Simulation summary

Formula  Symmetry  Theory  Result
La4Ni3Ir  Pmm2, #25  r2SCAN, for its lowest face  surface formation energy per unit area 0.62 J m-2; workfunction ϕ 2.34 eV
La3MnGaSe7  P63, #173  r2SCAN+rVV10  magnetic moment per atom 0.00 μB/atom
HfMnPb  P4/nmm, #129  r²SCAN  formation energy from the elements -0.01 eV per atom
La4IrCd6Sn6  Im-3m, #229  r²SCAN  bulk modulus 68 GPa